DFT results

Crystal	System	Theory	Remark	Activation barrier from the adsorbed state [eV]	Relative energy of the transition state (zero = separated reactants) [eV]	Backward barrier from the adsorbed products [eV]	Overall energy barrier including desorption (largest rise from any state to a later one) [eV]
α-cristobalite SiO2(101) with 4.9 single silanols per nm²	reaction O-WF5* + BEt3 → O-WEtF4* + BEt2F (ligand swap with a co-reactant; following O-H* + WF6 → O-WF5* + HF; the grafted W is bonded to one O of the surface), 1.63 nm² cell	RPBE//r2SCAN+rVV10	not checked against measurements	1.84	2.30	1.26	2.30